Calculated properties

With RPBE, we obtain for the Co5Ni2(112) surface in C2/m an adsorption energy of H by RPBE of -0.39 eV.
Calculations on the Hf12TlC8Sb8(0001) surface in R-3m (slab: large) with RPBE yield an adsorption energy of H by RPBE of 0.99 eV.
Calculations on the (001) surface of LiTiO2 in I41/amd (slab: large) with RPBE yield an adsorption energy of H by RPBE of 0.04 eV.
Calculations on the ordered FeAs0.25P0.75(10-1) surface in Pm with RPBE yield an adsorption energy of H by RPBE of -0.34 eV.
With RPBE, we obtain for the (130) surface of Mo3NiB3 in Cmcm an adsorption energy of H by RPBE of -0.85 eV, an adsorption energy of OH by RPBE of -1.17 eV and an adsorption energy of H less that of OH by RPBE of 0.32 eV.
Calculations on Rh4AgIn5 in P4/m with RPBE yield an adsorption energy of H by RPBE of -0.29 eV.
With RPBE, we obtain for the ordered Hf2.5Zr1.5N(021) surface in Ibam an adsorption energy of H by RPBE of -0.68 eV.
Calculations on the RuPdBe2(001) surface in Pmma with RPBE yield an adsorption energy of H by RPBE of -0.19 eV, an adsorption energy of CO by RPBE of -0.92 eV and an adsorption energy of H less that of CO by RPBE of 0.73 eV.
Calculations on the (0001) surface of In2Zr6P3Se6 in P63/m (slab: large) with RPBE yield an adsorption energy of H by RPBE of 1.07 eV.
Calculations on the (001) surface of Cu24AsSe9S2 in P1 with RPBE (remark: relaxed again to a volume 9% larger than its try's) yield an adsorption energy of H by RPBE of 0.60 eV, an adsorption energy of CO by RPBE of -0.35 eV and an adsorption energy of H less that of CO by RPBE of 0.95 eV.
Calculations on the CaYNi4Si4(131) surface in Cmmm (slab: large) with RPBE yield an adsorption energy of H by RPBE of -0.32 eV, an adsorption energy of N by RPBE of -0.65 eV and an adsorption energy of H less that of N by RPBE of 0.33 eV.
Calculations on the Ir2BiSb5(010) surface in C2/m with RPBE yield an adsorption energy of H by RPBE of -0.03 eV.